First-principles data

| crystal | symmetry | case | method | result |
|---|---|---|---|---|
| Zr3Si2S | Pmmn | (001) face, slab: large | BEEF-vdW, on RPBE's structures | energy of adsorption Ead of oxygen at the BEEF-vdW level -0.54 eV |
| PtGa | P213 | (100) surface, slab: large | BEEF-vdW, on RPBE's structures | energy of adsorption Ead of oxygen at the BEEF-vdW level 0.73 eV; BEEF-vdW adsorption energy of CO -1.04 eV; ΔE_O* − ΔE_CO* (BEEF-vdW) 1.77 eV |
| Ba2PdHO2 | Immm | (001) face | BEEF-vdW, on RPBE's structures | energy of adsorption Ead of oxygen at the BEEF-vdW level 2.13 eV |
| CoNi2 | R-3m | (0001) face, slab: large | BEEF-vdW, on RPBE's structures | energy of adsorption Ead of oxygen at the BEEF-vdW level 0.36 eV |
| Fe4Pt5 | I4/mmm | (301) face | BEEF-vdW, on RPBE's structures | energy of adsorption Ead of oxygen at the BEEF-vdW level 0.09 eV; BEEF-vdW adsorption energy of CO -1.24 eV; ΔE_O* − ΔE_CO* (BEEF-vdW) 1.33 eV |
| 1T-TaSe2 | - | (0001) face, slab: large | BEEF-vdW, on RPBE's structures | energy of adsorption Ead of oxygen at the BEEF-vdW level 2.88 eV; BEEF-vdW adsorption energy of OOH 4.65 eV; ΔE_O* − ΔE_OOH* (BEEF-vdW) -1.76 eV |